r²SCAN gives In3Ga2P2Sb3 (space group R3m) (+1% uniaxial strain along [0001]) an energy relative to the unstrained cell of 0.887 meV/atom and a uniaxial stress, positive in tension of 0.979 GPa. B3PW91 gives HgTe (space group #216) (uniaxial strain ε = -1.5% along [110]) (remark: doubtful: the reference from which the result counts may be unsound) an energy relative to the unstrained cell of -0.091 meV/atom. PET-OMAD-S (machine-learned potential) gives BeMgCd2Te4 (space group #111) ((001) biaxial strain, ε = +1.6%) an energy relative to the unstrained cell of 2.113 meV/atom and a mean in-plane stress, positive in tension of 0.676 GPa. GGA-PBEsol predicts that ZnSiN2 (space group I-42d) (+2% biaxial strain in the (110) plane) has an energy relative to the unstrained cell of 10.90 meV/atom and a mean in-plane stress, positive in tension of 8.375 GPa. GGA-PBEsol predicts that HfSiO4 (space group #141) ((110) biaxial strain, ε = -1%) has an energy relative to the unstrained cell of 2.301 meV/atom and a mean in-plane stress, positive in tension of -3.444 GPa. GGA-PBEsol predicts that Li2MgGeTe4 (space group #82) ((001) biaxial strain, ε = -1%) has an energy relative to the unstrained cell of 0.419 meV/atom and a mean in-plane stress, positive in tension of -0.223 GPa. GGA-PBEsol gives AgHg2BSe4 (space group #82) ((001) biaxial strain, ε = -1.6%) an energy relative to the unstrained cell of 2.250 meV/atom and a mean in-plane stress, positive in tension of -0.977 GPa. PBEsol+D4 gives H3SBr (space group R3m) (+1.5% uniaxial strain along [1-100]) an energy relative to the unstrained cell of 0.236 meV/atom and a uniaxial stress, positive in tension of 0.364 GPa. r²SCAN predicts that post-perovskite MgGeO3 (ε = +2.25% along [010], all other strain components zero) has an energy relative to the unstrained cell of 5.036 meV/atom and a uniaxial stress, positive in tension of 7.769 GPa. GGA-PBEsol predicts that Si4C3Ge (space group #121) (uniaxial strain ε = -0.5% along [110]) has an energy relative to the unstrained cell of 0.297 meV/atom and a uniaxial stress, positive in tension of -1.524 GPa. LDA predicts that ordered Sc0.25Al0.75N (space group #156) ((0001) biaxial strain, ε = -1%) has an energy relative to the unstrained cell of 2.596 meV/atom and a mean in-plane stress, positive in tension of -3.717 GPa. PET-OMat-S+D3(BJ) (machine-learned potential) predicts that rutile SnO2 (space group P42/mnm) (+4.5% shear strain between [100] and [001]) has an energy relative to the unstrained cell of 6.797 meV/atom and a shear stress of 3.884 GPa. r²SCAN predicts that BiSb3O8 (space group #5) ((001) biaxial strain, ε = +3%) has an energy relative to the unstrained cell of 16.76 meV/atom and a mean in-plane stress, positive in tension of 6.609 GPa. r²SCAN predicts that cubic AlP (shear strain of +3% between the [110] and [001] directions) has an energy relative to the unstrained cell of 3.858 meV/atom and a shear stress of 2.006 GPa. MACE-MPA-0 (machine-learned potential) predicts that BeCdZn2S4 (space group #160) (ε_biax = +3% in the (0001) plane, all other strains zero) has an energy relative to the unstrained cell of 16.05 meV/atom and a mean in-plane stress, positive in tension of 3.985 GPa. MS1 predicts that InAlB2N4 (space group Pm) (-2.25% uniaxial strain along [001], other dimensions held) has an energy relative to the unstrained cell of 7.416 meV/atom and a uniaxial stress, positive in tension of -11.04 GPa. GFN1-xTB (tight binding) predicts that Ga4AlP4Sb (space group #44) ((001) biaxial strain, ε = -2%) has an energy relative to the unstrained cell of 6.067 meV/atom and a mean in-plane stress, positive in tension of -2.146 GPa. PET-MAD-S 1.6+D3(BJ) (machine-learned potential) predicts that 3R-WS2 ((0001) biaxial strain, ε = +2.4%) has an energy relative to the unstrained cell of 20.36 meV/atom and a mean in-plane stress, positive in tension of 7.575 GPa. r²SCAN gives BaSn2O3 (space group C2/c) (+2.25% shear strain between [001] and [010]) an energy relative to the unstrained cell of 0.638 meV/atom and a shear stress of 0.438 GPa. GGA-PBEsol predicts that CsCl-type MnPd ((001) biaxial strain, ε = -2.4%) (remark: not the ground state; doubtful) has an energy relative to the unstrained cell of -3.526 meV/atom. TM predicts that Y2ScInN4 (space group #65) ((001) biaxial strain, ε = +1.2%) has an energy relative to the unstrained cell of 3.972 meV/atom and a mean in-plane stress, positive in tension of 4.437 GPa. r²SCAN predicts that Ge7Si3 (space group R3m) (+2.4% biaxial strain in the (11-20) plane) has an energy relative to the unstrained cell of 14.15 meV/atom and a mean in-plane stress, positive in tension of 4.150 GPa. AM05 predicts that chalcopyrite MgSiP2 (space group I-42d) (+2% uniaxial strain along [110]) has an energy relative to the unstrained cell of 1.737 meV/atom and a uniaxial stress, positive in tension of 1.298 GPa. Tersoff (force field) gives SiC (space group #44) ((010) biaxial strain, ε = +0.75%) (remark: doubtful: it relaxed to a cell whose proportions differ from the given one's by over 8%) an energy relative to the unstrained cell of 1.873 meV/atom and a mean in-plane stress, positive in tension of 3.841 GPa. r2SCAN+D4 gives zircon-type LuPO4 (space group I41/amd) (-3% uniaxial strain along [001]) an energy relative to the unstrained cell of 11.66 meV/atom and a uniaxial stress, positive in tension of -11.18 GPa. GGA-PBEsol gives CsAgHfF6 (space group #149) (shear strain of +4.5% between the [1-100] and [11-20] directions) an energy relative to the unstrained cell of 0.596 meV/atom and a shear stress of 0.199 GPa. rigid-ion Morse (force field) gives rutile GeO2 (space group #136) (uniaxial strain ε = +1.6% along [110]) an energy relative to the unstrained cell of 3.127 meV/atom and a uniaxial stress, positive in tension of 6.518 GPa. r²SCAN gives MgMoN2 (space group P63/mmc) (+3% biaxial strain in the (10-10) plane) an energy relative to the unstrained cell of 29.88 meV/atom and a mean in-plane stress, positive in tension of 15.65 GPa. GGA-PBEsol gives ordered Cd0.5Zn0.5S (space group #160) (shear strain of +3% between the [0001] and [11-20] directions) an energy relative to the unstrained cell of 1.197 meV/atom and a shear stress of 0.586 GPa. MACE-MPA-0 (machine-learned potential) gives MgNi2Al (space group #123) (uniaxial strain ε = +0.75% along [110]) an energy relative to the unstrained cell of 0.297 meV/atom and a uniaxial stress, positive in tension of 0.978 GPa. r2SCAN+D3(BJ) predicts that ThSe2Cl2 (space group C2/m) (-1.5% biaxial strain in the (001) plane) has an energy relative to the unstrained cell of 2.890 meV/atom and a mean in-plane stress, positive in tension of -1.054 GPa. HSE predicts that Sc2GaN3 (space group I4/mmm) (+2% biaxial strain in the (001) plane) (remark: doubtful) has an energy relative to the unstrained cell of 9.314 meV/atom.